DFT results

CaCs2F6Mn in Fm-3m, #225, O_F, 1 in 18 / PBEsol / theoretical widest gap in the density of states around EF: 0.809 eV / theoretical energy gap between occupied and unoccupied states: 0.809 eV
Cu2SiTe4 in I-42m, #121, I_Te, 12.5% I / MS-PBEl / mean density of states in a window of roughly ±0.4 eV centred on EF: 0.577 states/eV per atom
FePTe (001) surface in P2_1/c, #14, 11.0 Å film / HSE06 / electron work function: 4.73 eV
RuSc5 in P-1, #2 / PBEsol / mean density of states in a window of roughly ±0.4 eV centred on EF: 1.185 states/eV per atom / G_VRH: 36.26 GPa / Young's modulus E in the Hill approximation: 92.35 GPa / isotropic Poisson ratio (VRH): 0.274 / aggregate compressional wave velocity VP: 5.231 km/s / aggregate shear-wave velocity VS: 2.921 km/s
Pt3S2Se8Sn2 in P3m1, #156, P_S (next to 3 Pt), 1 in 6 / r²SCAN+D3(BJ) / unit-cell parameter a: 3.736 angstrom / c-axis length: 27.64 angstrom / average distance from the dopant site to its 3 nearest neighbors: 2.406 angstrom / volume change per atom: -0.655 %
Hf3ZrO8 in C2/m, neutral O vacancy (site 1 of 3), 36-atom cell, from the pure elements / PBEsol (remark: doubtful: two programs disagree under PBEsol) / E_form: 6.91 eV
Te4Ti (110) surface in P4/mcc, #124, 18.2 Å film / PBEsol / theoretical E_gap: 0.00 eV
SnTiZr in P4/nmm, #129 / PBEsol / elastic stiffness coefficient c33: 213.3 GPa / elastic stiffness coefficient c44: 55.21 GPa / isotropic Poisson ratio (VRH): 0.354
MgAg2TiSe4 in I-4, (100) surface, 8.9 Å film / HISS / theoretical Eg^dir: 2.328 eV
Ag2LaZn2 (100) surface in I4/mmm, #139, 8.5 Å film / PBEsol / electron work function: 3.64 eV
B2LaNRh2 in I4/mmm, #139, neutral B_Rh, 30-atom cell / SG4 / mean density of states in a window of roughly ±0.4 eV centred on EF: 0.253 states/eV per atom
Te8Ti5 in C2/m, #12, neutral V_Te (site 2 of 3), 26-atom cell / r2SCAN / mean density of states in a window of roughly ±0.4 eV centred on EF: 0.857 states/eV per atom